First-principles data

## ScSn2 in No. 141
the Boltzmann equation for a metal (on r2SCAN's electron-phonon coupling, with PBEsol's spin-orbit correction) results
mean free path of electrons at 300 K in r2SCAN, with any correction for spin-orbit coupling: 5.8 nm
phonon-limited resistivity at 300 K: 33.24 μΩ cm
resistivity at 300 K of a square wire 8 nm wide in r2SCAN, with any correction for spin-orbit coupling: 42.3 μΩ cm
Drude lifetime of the electrons at 300 K in r2SCAN, with any correction for spin-orbit coupling: 8.3 fs
ratio of the highest to the lowest resistivity by direction in r2SCAN, with any correction for spin-orbit coupling: 2.85
phonon-limited resistivity at 300 K along the best direction in r2SCAN, with any correction for spin-orbit coupling: 26.05 μΩ cm

## Sc3AsS2 in Immm
phonons alone in r2SCAN, at 300 K results
mean free path of electrons at 300 K in r2SCAN, with any correction for spin-orbit coupling: 5.5 nm
phonon-limited resistivity at 300 K: 22.36 μΩ cm

## CuGaZr4 in No. 97
phonons alone in r2SCAN, at 300 K results
mean free path of electrons at 300 K in r2SCAN, with any correction for spin-orbit coupling: 2.7 nm
phonon-limited resistivity at 300 K in r2SCAN, with any correction for spin-orbit coupling: 96.98 μΩ cm

## In2ScSe4 in No. 166
phonons alone in r2SCAN, at 300 K results
mean free path of electrons at 300 K in r2SCAN, with any correction for spin-orbit coupling: 1.3 nm
phonon-limited resistivity at 300 K in r2SCAN, with any correction for spin-orbit coupling: 313.35 μΩ cm